{"formula": "iridium", "sg": "Fm3̄m", "case": "cleavage along the (210) plane, bulk interplanar distance at the cut d = 0.86 Å", "xc": "r2SCAN+rVV10 on r2SCAN geometries", "remark": "not checked against measurements", "relaxed work of separation (both faces together, in the 1×1 cell) [J/m²]": 7.58, "rigid work of separation (both faces together, unrelaxed) [J/m²]": 8.07, "peak traction (in rigid separation, estimated at r2SCAN's peak opening) [GPa]": 44.0}
{"formula": "zirconium diboride", "sg": "P6/mmm", "case": "cleavage along the (112̄0) plane, AlB₂-type, cleaved between atomic planes spaced 1.58 Å apart, both surfaces Zr/B-terminated", "xc": "PBEsol on rescaled r2SCAN geometries", "remark": "not checked against measurements", "relaxed work of separation (both faces together, in the 1×1 cell) [J/m²]": 7.65, "rigid work of separation (both faces together, unrelaxed) [J/m²]": 7.99, "peak traction (in rigid separation, estimated at r2SCAN's peak opening) [GPa]": 58.6}
{"formula": "silicon carbide", "sg": "P6₃mc", "case": "cleavage along the (112̄0) plane, 4H polytype, interlayer spacing 1.54 Å at the cleavage plane, mixed Si/C termination on both faces", "xc": "PBEsol on rescaled r2SCAN geometries", "remark": "not checked against measurements", "relaxed work of separation (both faces together, in the 1×1 cell) [J/m²]": 5.99, "rigid work of separation (both faces together, unrelaxed) [J/m²]": 7.38, "peak traction (in rigid separation, estimated at r2SCAN's peak opening) [GPa]": 56.0}
{"formula": "titanium diboride", "sg": "P6/mmm", "case": "cleavage along the (101̄0) plane, isostructural with AlB₂, separated along a stepped surface, in-plane cell edges 3.02 and 6.45 Å", "xc": "DFT (r2SCAN)", "remark": "not checked against measurements; r2SCAN probably overstates the clean faces' magnetism", "relaxed work of separation (both faces together, for the lowest structure found in r2SCAN) [J/m²]": 8.61}
{"formula": "copper", "sg": "Fm3̄m", "case": "cleavage along a (111) plane doped with Sn at Cu sites, Sn areal density 6.03 nm⁻², i.e. 1 per 3 in-plane primitive cells, uncharged cell, interlayer spacing 2.06 Å at the cut", "xc": "PBEsol on rescaled r2SCAN geometries", "remark": "not checked against measurements", "relaxed work of separation (both faces together) [J/m²]": 1.908}
{"formula": "barium zirconate", "sg": "Pm3̄m", "case": "cleavage along the (110) plane, cubic perovskite, symmetric cleavage that splits one layer's atoms between the two halves, both faces O-terminated", "xc": "HSE06 on r2SCAN geometries", "remark": "not checked against measurements", "relaxed work of separation (both faces together, in the 1×1 cell) [J/m²]": 2.57}
{"formula": "silica", "sg": "P4₁2₁2", "case": "cleavage along the (001) plane, α-cristobalite structure, cut between atomic planes 0.79 Å apart, with O outermost on both sides", "xc": "DFT (r2SCAN)", "remark": "not checked against measurements; may depend on the slab's thickness; the slab may have begun to change phase, so it may depend on the thickness", "relaxed work of separation (both faces together, in the 1×1 cell) [J/m²]": 4.41}
{"formula": "lead(II) sulfide", "sg": "Fm3̄m", "case": "cleavage along the (111) plane, cleaved between atomic layers 1.73 Å apart, one surface Pb-terminated and the other S-terminated", "xc": "HSE06 on r2SCAN geometries", "remark": "not checked against measurements; may depend on the slab's thickness; may be of another magnetic state", "relaxed work of separation (both faces together, in the 1×1 cell) [J/m²]": 2.13}
{"formula": "Au", "sg": "Fm-3m", "case": "cleavage on the (110) plane, with a stepped cut in a cell of 2.92 × 8.25 Å", "xc": "PBEsol on rescaled r2SCAN geometries", "remark": "not checked against measurements", "relaxed work of separation (both faces together, for the lowest structure found in r2SCAN) [J/m²]": 2.32}
{"formula": "PtSi", "sg": "Pnma", "case": "cleavage on the (100) plane, MnP-type structure, axes b < a < c, cut between atomic planes 0.81 Å apart, with Si outermost on both sides", "xc": "PBEsol on rescaled r2SCAN geometries", "remark": "not checked against measurements; in r2SCAN the structure is unstable, or nearly so, even before it's strained", "relaxed work of separation (both faces together, in the 1×1 cell) [J/m²]": 3.48, "rigid work of separation (both faces together, unrelaxed) [J/m²]": 3.82}
{"formula": "zinc sulphide", "sg": "P6₃mc", "case": "cleavage along the (101̄0) plane, hexagonal wurtzite, split between atomic layers originally 2.20 Å apart, Zn and S in both surface layers", "xc": "r2SCAN+rVV10 on r2SCAN geometries", "remark": "not checked against measurements", "relaxed work of separation (both faces together, in the 1×1 cell) [J/m²]": 1.271, "rigid work of separation (both faces together, unrelaxed) [J/m²]": 2.04, "peak traction (in rigid separation, estimated at r2SCAN's peak opening) [GPa]": 13.8}
{"formula": "rhodium metal", "sg": "Fm3̄m", "case": "cleavage along a (111) plane doped with Se at Rh sites, Se areal density 4.0 nm⁻², i.e. 1 per 4 in-plane primitive cells, uncharged cell, interlayer spacing 2.19 Å at the cut", "xc": "RPBE on rescaled r2SCAN geometries", "remark": "not checked against measurements; may be of another magnetic state", "relaxed work of separation (both faces together) [J/m²]": 2.49}
{"formula": "barium stannate", "sg": "Pm3̄m", "case": "cleavage along the (110) plane, cubic perovskite, symmetric cleavage that splits one layer's atoms between the two halves, both faces O-terminated", "xc": "HSE06 on r2SCAN geometries", "remark": "not checked against measurements; may depend on the slab's thickness", "relaxed work of separation (both faces together, in the 1×1 cell) [J/m²]": 2.62}
{"formula": "yttrium", "sg": "P6₃/mmc", "case": "cleavage along the (112̄0) plane, bulk interplanar distance at the cut d = 1.84 Å", "xc": "r2SCAN+rVV10 on r2SCAN geometries", "remark": "not checked against measurements", "relaxed work of separation (both faces together, in the 1×1 cell) [J/m²]": 2.40, "rigid work of separation (both faces together, unrelaxed) [J/m²]": 2.47, "peak traction (in rigid separation, estimated at r2SCAN's peak opening) [GPa]": 9.69}
{"formula": "TiRu", "sg": "Pm3̄m", "case": "cleavage along the (110) plane, cleaved between atomic layers 2.17 Å apart, each surface terminated by both Ru and Ti", "xc": "r2SCAN+rVV10 on r2SCAN geometries", "remark": "not checked against measurements", "relaxed work of separation (both faces together, in the 1×1 cell) [J/m²]": 6.20, "rigid work of separation (both faces together, unrelaxed) [J/m²]": 6.51, "peak traction (in rigid separation, estimated at r2SCAN's peak opening) [GPa]": 38.4}
{"formula": "Fe", "sg": "Im-3m", "case": "cleavage through a sheet of Sb on Fe sites in the (100) plane, 3.22 Sb per nm² or 1 per 4 primitive cells of the plane, neutral cell, cut between atomic planes 1.39 Å apart", "xc": "r2SCAN+rVV10 on rescaled PBEsol geometries", "remark": "not checked against measurements", "relaxed work of separation (both faces together) [J/m²]": 4.33}
{"formula": "NiSi", "sg": "Pnma", "case": "cleavage on the (100) plane, MnP-type structure, axes b < a < c, with a stepped cut in a cell of 6.49 × 6.49 Å at 118°", "xc": "r2SCAN+rVV10 on r2SCAN geometries", "remark": "not checked against measurements; may depend on the slab's thickness", "relaxed work of separation (both faces together, for the lowest structure found in r2SCAN) [J/m²]": 4.84}
{"formula": "AlTi₂C", "sg": "P6₃/mmc", "case": "cleavage along the (112̄0) plane, MAX-phase structure, cut between atomic planes 1.53 Å apart, with Ti, Al and C outermost on both sides", "xc": "PBEsol on rescaled r2SCAN geometries", "remark": "not checked against measurements; may depend on the slab's thickness", "relaxed work of separation (both faces together, in the 1×1 cell) [J/m²]": 5.34}
{"formula": "IrAl3", "sg": "P63/mmc", "case": "cleavage on the (01-12) plane, Na3As-type structure, cut between atomic planes 0.89 Å apart, with Ir and Al outermost on both sides", "xc": "r2SCAN+rVV10 on r2SCAN geometries", "remark": "not checked against measurements", "relaxed work of separation (both faces together, in the 1×1 cell) [J/m²]": 3.31, "rigid work of separation (both faces together, unrelaxed) [J/m²]": 4.02, "peak traction (in rigid separation, estimated at r2SCAN's peak opening) [GPa]": 26.9}
{"formula": "lithium niobate", "sg": "R3c", "case": "cleavage along the (101̄1) plane, corrugated cut in the LiNbO₃-type structure, halves interpenetrating by 0.60 Å, O the outermost species on both sides", "xc": "HSE06 on r2SCAN geometries", "remark": "not checked against measurements; may depend on the slab's thickness; the slab may have begun to change phase, so it may depend on the thickness", "relaxed work of separation (both faces together, in the 1×1 cell) [J/m²]": 2.27}
{"formula": "AlP", "sg": "F-43m", "case": "cleavage on the (111) plane, with a stepped cut in a cell of 7.74 × 7.74 Å at 60°", "xc": "HSE06 on r2SCAN geometries", "remark": "not checked against measurements; may depend on the slab's thickness", "relaxed work of separation (both faces together, for the lowest structure found in r2SCAN) [J/m²]": 2.36}
{"formula": "beryllium selenide", "sg": "F4̄3m", "case": "cleavage along the (111) plane, stepped cut, 7.31 Å × 7.31 Å cell with a cell angle of 60°", "xc": "DFT (r2SCAN)", "remark": "not checked against measurements; may depend on the slab's thickness", "relaxed work of separation (both faces together, for the lowest structure found in r2SCAN) [J/m²]": 1.594}
{"formula": "Ga2O3", "sg": "R-3c", "case": "cleavage on the (0001) plane, corundum-type structure, cut between atomic planes 0.60 Å apart, with Ga outermost on both sides", "xc": "HSE06 on r2SCAN geometries", "remark": "not checked against measurements", "relaxed work of separation (both faces together, in the 1×1 cell) [J/m²]": 2.14}